{"compound": "Ge3Si", "space_group": "R3m", "system": "+3.6% shear strain between [0001] and [11-20]", "method": "PET-OMat-S (machine-learned potential)", "remark": "without LO-TO splitting", "highest phonon wavenumber at q = 0 (without LO–TO splitting) [cm-1]": 385}
{"compound": "OsSi", "space_group": "P63/mmc", "system": "hexagonal wurtzite as starting point", "method": "r²SCAN", "remark": "doubtful", "electronic density of states near the Fermi level (within about 0.2 eV) [states/eV per atom]": 0.385}
{"compound": "Pb2ScNbO6", "space_group": "Pmm2", "method": "GGA-PBE", "remark": "doubtful: it includes the strain energy of another functional's geometry", "formation energy per atom [eV atom⁻¹]": -2.30}
{"compound": "MoTeSe", "space_group": "P3m1", "method": "WC", "mean carrier speed at the Fermi energy [10⁵ m/s]": 2.889}
{"compound": "SnGaGe2", "space_group": "Pmm2", "method": "GGA-PBEsol", "crystallographic density Dx [g cm⁻³]": 6.793, "average nearest-neighbour interatomic distance [angstrom]": 2.757, "cell parameter a [angstrom]": 4.880, "cell length b [angstrom]": 5.510, "length of lattice vector c [angstrom]": 3.033, "mean bond length between the Ga site and its 6 nearest neighbours [angstrom]": 2.834}
{"compound": "In2NSb", "space_group": "P-4m2", "method": "vdW-DF-cx", "remark": "without LO-TO splitting", "highest phonon wavenumber at q = 0 (without LO–TO splitting) [cm-1]": 381}
{"compound": "PbGeCTe", "system": "sheet, in-plane εxx = εyy = +2%", "method": "LDA", "computed band gap [eV]": 0.00}
{"compound": "orthorhombic SiS2", "method": "HSEsol", "computed smallest valence-to-conduction band gap at the same k-point [eV]": 4.124}
{"compound": "In3AlO6", "space_group": "R32", "system": "ordered, space group R3, 38% unlike pairs", "method": "MACE-MPA-0 (machine-learned potential)", "volume per atom [Å³/atom]": 12.0}
{"compound": "Fe2Co2Ni", "space_group": "R3m", "system": "ε_biax = -1.5% in the (0001) plane", "method": "GGA-PBE", "total magnetic moment per atom [μ_B/atom]": 1.78}
{"compound": "PdNiGeSi", "space_group": "Pm", "system": "-1% axial strain in the [100] direction", "method": "PET-OMat-S (machine-learned potential)", "ΔE vs. the undeformed cell [meV per atom]": 0.380, "axial stress under uniaxial loading (tensile positive) [GPa]": -0.850}
{"compound": "Mg2CdZnTe4", "space_group": "P3m1", "system": "ordered, space group P3m1, 10% unlike pairs", "method": "GGA-PBE", "remark": "doubtful: it includes the strain energy of another functional's geometry", "formation energy per atom [eV atom⁻¹]": -0.65}
{"compound": "TaRhCo2", "space_group": "P4/mmm", "method": "PET-OMat-S (machine-learned potential)", "bulk modulus B0 [GPa]": 240}
{"compound": "Ta2NbAsO10", "space_group": "Amm2", "system": "+1.5% biaxial strain in the (001) plane", "method": "GGA-PBEsol", "computed smallest valence-to-conduction band gap at the same k-point [eV]": 2.725}
{"compound": "TiTaSi2", "space_group": "Pm", "system": "at 7.5 GPa", "method": "r²SCAN", "volume per atom [Å³/atom]": 14.4}
{"compound": "Cu3N", "space_group": "Pm-3m", "system": "-2.4% axial strain in the [001] direction", "method": "PET-MAD-S 1.6 (machine-learned potential)", "lowest optical phonon frequency at Γ (imaginary shown as negative) [cm-1]": 48.86}